When MgAl2SiP4 (space group Cm) is calculated with r²SCAN, the K0 is 85 GPa.